We ran r2SCAN+U on triclinic Fe2InSnO6 (space group P1) and found that its highest phonon frequency ω_max is 657 cm^-1, its highest longitudinal-optic mode frequency at the Brillouin zone centre is 651 cm^-1, its phonon band centre is 342 cm^-1, its Debye temperature ΘD based on the mean phonon frequency ⟨ω⟩ is 655 K, its largest phonon band gap is 0 cm^-1 and its zero-point energy (ZPE) is 63.5 meV atom⁻¹.
When SrCoGe2O6 (space group C2/c) is calculated with r2SCAN+U and HSE06, the static relative permittivity is 9.5.